First-principles data

1. BaB$_{6}$ (Pm$\bar{3}$m): PBEsol0 theoretical widest gap in the density of states around E$_{F}$ 1.009 eV, theoretical energy gap between occupied and unoccupied states 1.009 eV